With HSE06, we obtain for CdHgZn6Te8 (Cm, No. 8) (uniaxial strain ε = +1.5% along [010]) a calculated band gap of 1.47 eV.
Calculations on V2Ni12Si7 (P-3, No. 147) (constrained to the Hf2Ni12Si7 lattice) with r2SCAN yield a mean distance to the nearest neighbour of 2.305 Å and a mean distance from the V site to its 20 nearest neighbours of 3.013 Å.
Calculations on GdCoSn2 (Cmmm) (on the lattice of GdCoGa2) with optPBE-vdW yield a density of states within about 0.2 eV of the Fermi level of 0.495 states/eV per atom, a spin polarisation near the Fermi level of -5.73 % and a largest spin moment on one atom of 6.750 μB.
With HSE06, we obtain for Si (C2/m) (+2.4% biaxial strain in the (010) plane) a lowest optical phonon at the zone centre (negative if imaginary) of 111.3 cm⁻¹.
Calculations on AuPbBi (P3m1) with OFR2 yield a volume of 28.1 Å³/atom.
With MACE-MPA-0+D3(BJ) (machine-learned potential), we obtain for Ti2SiGeO8 (I-4m2) a lowest optical phonon at the zone centre (negative if imaginary) of 108.8 cm⁻¹.
Calculations on MnPtZn2 (P4/mmm, No. 123) (at 2.5 gigapascals) with PBEsol yield a volume of 13.5 Å³/atom.
Calculations on VSn4 (I-42m, No. 121) with optPBE-vdW (remark: doubtful) yield a largest spin moment on one atom of 1.297 μB.